Calculated properties

amorphous indium-zinc oxide (1:2 In:Zn), O atom (bonded to 1 In and 3 Zn at 1.92 to 2.19 Å), defect-free, quenched sample 7 by r2SCAN with semicore states (remark: such values missed their lab check; a learned potential made the glass) -> C_Q(¹⁷O) 1.96 MHz
ZnF2(110) with one added ZnF2 unit, ligand transfer F* + BCl3 → Cl* + BFCl2, which hands Cl to the added Zn atom (originally bonded to 5 F), 1.65 nm² cell by r2SCAN+rVV10 -> transition-state Bader charge of the reacting F atom -0.86 e, transition-state Bader charge of the reacting B atom 2.23 e, transition-state Bader charge of the reacting Cl atom -0.57 e
amorphous indium-gallium oxide (1:5 In:Ga), O atom (neighbours Ga at 1.81 Å (which has 5 O), Ga at 1.84 Å (4 O), Ga at 2.31 Å (6 O)), defect-free, quenched sample 2, 1 eV broadening, energy scale calibrated to ZnO's measured peak by LAK with a full core hole on r2SCAN geometries (remark: not checked against measurements; a learned potential made the glass) -> σ$_{peak}$ (O K-edge absorption, 1st of 2 peaks) 0.97 Mb, absolute height of the 2nd of 2 peaks in the oxygen K-edge absorption spectrum 0.92 Mb
initially clean Mo(100) surface with S at a coverage of 2.5 × 10¹⁴ cm⁻², recoil ejection of Mo from the surface, kick along the outward normal to the Mo atom, which has 9 Mo-Mo and 1 Mo-S bonds to the surface and lies 0.98 Å below the highest atom, 0.79 nm² cell at 0 K, one trajectory after a recoil of 7.046 eV by r2SCAN molecular dynamics -> sphere-integrated magnetic moment on the Mo after 15.13 fs 0.00 Bohr magnetons, sphere-integrated magnetic moment on the Mo after 31.7 fs 3.01 Bohr magnetons, sphere-integrated magnetic moment on the Mo after 47.5 fs 3.68 Bohr magnetons, sphere-integrated magnetic moment on the Mo after 69.68 fs 4.11 Bohr magnetons, sphere-integrated magnetic moment on the Mo after 95.03 fs 4.32 Bohr magnetons, sphere-integrated magnetic moment on the Mo after 124.76 fs 4.44 Bohr magnetons
hydroxylated (101) surface of α-cristobalite SiO$_{2}$, 4.9 OH nm⁻², all single silanols, reaction O-H* + Co(MeCp)2 → O-Co(MeCp)* + MeCpH (first ligand exchange), 1.63 nm² cell by HSE06-D3(BJ)//r2SCAN+rVV10 (remark: r2SCAN+rVV10 missed its lab check on barriers; a spin crossing wasn't calculated) -> E$_{a}$ from the adsorbed state 1.37 eV, energy of the transition state above the separated reactants 0.47 eV, reverse activation barrier with an intermediate as starting state 0.14 eV
amorphous InGaZnO4, one N2 molecule by transition-state theory on r2SCAN+rVV10 (remark: not checked against measurements; a learned potential made the glass; uncertain by an order of magnitude or more; a real film may be far more permeable; in some cells the gas reacts beyond the saddle, or the gas is partly an ion, which semilocal DFT favours, or a lower path may be missing, or what the saddle joins is unconfirmed, or the barrier is only a lower bound for its path, or one of the path's saddles is unconfirmed, so the barrier may be too low) -> 5-cell median of log₁₀ permeability at 25 °C in the dilute limit, with permeability in mol·m/(m²·s·Pa) -80.4, 5-cell median of log₁₀ permeability at 200 °C in the dilute limit, with permeability in mol·m/(m²·s·Pa) -56.5, 5-cell median of log₁₀ permeability at 400 °C in the dilute limit, with permeability in mol·m/(m²·s·Pa) -44.3
zeta-Nb$_{2}$O$_{5}$, Ce$_\text{Nb}$ by r2SCAN with HSE06 band edges (remark: such peaks were too low in GaN; not checked against measurements) -> peak emission energy E$_{em}$ for electron capture at charge 0 (if radiative) 2.04 eV
reaction Co(tmeda)Cl* + Al(C2H5)3Cl* → Co(tmeda)(C2H5)Cl* + Al(C2H5)2Cl* on Al/Co-terminated CoAl(110), tmeda: tetramethylethylenediamine by r2SCAN+rVV10//rev-vdW-DF2 (remark: this method puts whole depositions too far uphill; the energy of spin polarization is rev-vdW-DF2's; the program warned about an electronic state; the slab's lower magnetic state isn't used) -> reaction energy E$_{rxn}$, non-interacting separate adsorbates 0.44 eV
Mo2C (Pbcn), Cl migration by the interstitial mechanism, at the highest saddle for diffusion within the (010) plane, Cl next to 6 Mo and 4 C, host C displaced off the lattice sites by r2SCAN meta-GGA (remark: rough, from a coarse k-mesh) -> relaxation volume ΔV$_{rel}$ 17.6 Å3
amorphous phase of In-Ga-Zn-O with 3:2:1 cation stoichiometry, O atom (of a hydroxyl; neighbours Ga at 1.99 Å (which has 5 O), Ga at 2.04 Å (6 O); H at 0.984 Å; 0.98 Å from the defect) at interstitial H (charge -1; as a hydroxyl; nearest metals Zn at 2.4 Å, Ga at 2.4 Å, Ga at 2.5 Å, Ga at 2.7 Å and In at 2.9 Å) by r2SCAN meta-GGA (remark: not checked against measurements; a learned potential made the glass; metals trap two of the electrons, and in HSE06 such forms are almost never as stable as charge +1; includes a lasting rearrangement of the glass; without the cell's charged background, about 0.2 eV higher per unit of positive charge; with the core hole its sign may differ) -> initial-state chemical shift of the O 1s binding energy from its mean in the defect-free film -0.13 eV, defect-induced initial-state shift in the O 1s binding energy of the same atom -0.21 eV
hydroxylated monoclinic HfO2(001), with 7.6 bridging OH per nm², then modified (added HF: 0.9 per nm²), recoil ejection of HfF from the surface, kick along the outward normal to the group HfF as a whole, which has 6 Hf-O bonds to the surface and whose Hf lies 1.90 Å below the highest atom, 1.06 nm² cell at 0 K, one trajectory after a recoil of 18.02 eV, the departing fragment being the kicked atoms with any ligands that hung on them, less any that have broken away by r2SCAN molecular dynamics (remark: may be off, as the trajectory didn't conserve energy well) -> m$_{sph}$ of the departing fragment at t = 115.82 fs 0.00 Bohr magnetons, m$_{sph}$ of the departing fragment at t = 140.09 fs 0.00 Bohr magnetons, m$_{sph}$ of the departing fragment at t = 163.88 fs 0.00 Bohr magnetons, m$_{sph}$ of the departing fragment at t = 188.2 fs 0.00 Bohr magnetons, m$_{sph}$ of the departing fragment at t = 215.06 fs 0.00 Bohr magnetons, m$_{sph}$ of the departing fragment at t = 243.98 fs 0.00 Bohr magnetons
a Si dangling bond (backed by two Si and one O) with added OH near the interface of SiO2 on Si0.75Ge0.25(001) strained to Si, 0.8 Å into the Si0.75Ge0.25 from interface 2 by HSE06 hybrid DFT (remark: one site in one model; the site was built around H, so may be tight; a lower structure may be missing; not checked against measurements) -> BE relative to a free OH radical (positive = bound), charge state 0 initial and final 4.39 eV, energy released on binding a free OH radical, E$_{F}$ at the VBM of Si$_{0.75}$Ge$_{0.25}$ 4.07 eV, binding energy relative to an isolated OH radical (positive if bound), E$_{F}$ at the middle of the Si$_{0.75}$Ge$_{0.25}$ gap 4.39 eV, binding energy (bound if positive) w.r.t. the free OH radical, n-type limit with E$_{F}$ at the CBM of Si$_{0.75}$Ge$_{0.25}$ 4.39 eV
gaseous WCl2Br3, name: tribromodichlorotungsten by ωB97M-V//ωB97X-D3(BJ) (remark: not checked against measurements) -> first adiabatic ionization energy 8.59 eV, EA (adiabatic) 3.71 eV, vertical electron detachment energy of the anion 3.85 eV
vacuum-separated ZrO$_{2}$ (100) slab containing 6 cation planes and constructed from the non-centrosymmetric orthorhombic structure (space group Pca2_1), polar axis c, 1×2 cell, bare, doped with 1 Si for Zr per 51 Å² cell, dopants in the second cation layer by r2SCAN+rVV10 (remark: not checked against measurements; includes the doped film's leaving its phase) -> average change in bond vectors upon doping, cation layer 1 counted from the surface near the dopants 0.35 Å, average change in bond vectors upon doping, cation layer 2 counted from the surface near the dopants 0.43 Å, average change in bond vectors upon doping, cation layer 3 counted from the surface near the dopants 0.38 Å, average change in bond vectors upon doping, cation layer 4 counted from the surface near the dopants 0.38 Å, average change in bond vectors upon doping, cation layer 5 counted from the surface near the dopants 0.31 Å, average change in bond vectors upon doping, cation layer 6 counted from the surface near the dopants 0.20 Å
cluster of 3 Nb atoms on the clean Ta termination of θ-TaN(0001), lowest form found, unreacted with the surface by r2SCAN+rVV10 (remark: this method missed its lab check; the program warned about an electronic state; the slab's magnetism may be an artefact) -> average adatom–adatom binding energy per atom of the cluster, isolated-adatom reference (positive = attractive) 0.24 eV, adatom detachment energy (one atom, final state an isolated adatom) 0.21 eV, formation energy per atom relative to the bulk metal 0.39 eV, E$_{b}$/n relative to isolated gas-phase atoms (positive = bound) 6.37 eV
La$_{2}$O$_{3}$(0001) (hexagonal, hydroxylated, 10.0 OH/nm²), O atom (in HO2; bonded to O, and to 3 La of the surface) of the adsorbed product of the step OH* + H2O2 → OOH* + H2O, coverage 0.83 per nm² by PBEsol ΔSCF on r2SCAN+rVV10 geometries (remark: not checked against measurements; one of several forms of this termination; the surface is metastable, as it has a lower form; the product may have lower forms; a little less sure, as it converged slowly) -> O 1s XPS chemical shift vs. O bonded to both H and O in the free H$_{2}$O$_{2}$ molecule -5.61 eV
scission by HF(aq) with HCl(aq) of the Si–N bond in the Si(OH)$_{2}$F-NHSiH$_{3}$ cluster model of SiN_x, 3 further explicit waters, etchant at 1 mol/L, its parts already together, associative path by PBE0-D3(BJ)/SMD//B3LYP-D4 (remark: this method missed its lab check; ωB97M-V's Si-N barriers are far below those from measured etch rates) -> Gibbs energy of activation at 25 °C taken as the largest increase from the reactants or any preceding minimum 33.0 kJ mol⁻¹, log10(k$_{Eyring}$/s⁻¹) per bond at 25 °C with 1 mol/L pre-associated etchant 7.0
wurtzite Al$_{0.67}$Sc$_{0.33}$N with Zn on 4.17% of the cation sites and O on 4.17% of the anion sites, stress-free, one quasi-random Al30Sc16Zn2N46O2 cell by r2SCAN+rVV10 -> mean q$_{B}$(Al) 2.50 e
entrance-channel complex of the gas-phase Mo(CH$_{3}$)$_{2}$F$_{4}$ + Al(CH$_{3}$)$_{3}$ → Mo(CH$_{3}$)$_{3}$F$_{3}$ + Al(CH$_{3}$)$_{2}$F exchange reaction, singlet by PW6B95-D3(BJ)//ωB97X-D3(BJ) (remark: not checked against measurements) -> enthalpy relative to the separated reactants at 298 K -62.7 kJ mol⁻¹
gaseous SrI, name: strontium monoiodide by G0W0@ωB97X-D3(BJ)//ωB97X-D3(BJ) (remark: not checked against measurements) -> negative of the energy of occupied level 1 relative to vacuum, counted from the highest, degenerate levels grouped 5.8 eV, negative of the energy of occupied level 2 relative to vacuum, counted from the highest, degenerate levels grouped 9.0 eV, negative of the energy of occupied level 3 relative to vacuum, counted from the highest, degenerate levels grouped 9.6 eV, negative of the energy of occupied level 4 relative to vacuum, counted from the highest, degenerate levels grouped 19.5 eV
bare TiN(100) facet, reaction GaEt3 → GaEt2* + Et* (dissociative adsorption), 1.16 nm² cell by r2SCAN+rVV10 -> ΔE$_{ZPE}$ of adsorption, prior to reaction 0.02 eV, change in the product's energy relative to the separated reactants on including ZPE -0.03 eV
TiN(001)/HfO$_{2}$(010)/TiN(001) heterostructure with HfO$_{2}$ in the monoclinic phase, O atom (bonded to 1 Si at 1.61 Å and 1 Hf at 2.00 Å with an angle of 141°; bonded to the added Si; 4.1 Å into the monoclinic HfO2(010) from the electrode's outer plane) at Si on Hf's site (3.1 Å into the monoclinic HfO2(010) from the electrode's outer plane) in a stack by PBEsol ΔSCF on r2SCAN geometries (remark: atoms' shifts narrowly missed their lab check; one small model of the interface; the stack has a lower, rebuilt form; includes a wider rearrangement of the stack; the shift's zero is unsure by a few tenths of an eV) -> O 1s binding energy shift referenced to the average in defect-free monoclinic HfO$_{2}$(010) at 3–5.5 Å from the metal 0.68 eV, O 1s binding-energy shift excluding final-state screening, referenced to the average 3 to 5.5 Å from the metal in monoclinic HfO$_{2}$(010) without the defect 0.14 eV, core-hole screening contribution to the O 1s BE shift, referenced to the average over sites 3–5.5 Å from the metal in defect-free m-HfO$_{2}$(010) 0.54 eV
reaction of adsorbed SiF with adsorbed H to give adsorbed HF and adsorbed Si on the (110) surface of CoSi$_{2}$ terminated by both Co and Si by r2SCAN+rVV10//rev-vdW-DF2 (remark: not checked against measurements) -> reaction energy E$_{rxn}$, non-interacting separate adsorbates 2.13 eV
OsAl (Pm$\bar{3}$m), vacancy-assisted Re migration, starting from Re on Os's site and a vacancy of Os, whose lowest pair has Re moved to Al's site by RPBE on r2SCAN geometries (remark: not checked against measurements; the host rearranges differently round the pair and the lone vacancy) -> impurity–vacancy binding energy (positive if attractive) 0.05 eV